Within DFT (PBEsol), the band of the bend of OH bonded to Si (the highest in wavenumber of 3 such; one mode per cell) at the reacting site before the step O-H* + SiMe3(NMe2) → O-SiMe2(NMe2)* + CH4 on SiO2 (amorphous, surface OH: 4.1 nm⁻²) (1.5 nm² cell) (remark: not checked against measurements; one small patch, and a learned potential made the glass) is found to have an IIR per cell (E ⊥ surface) of 21 km/mol.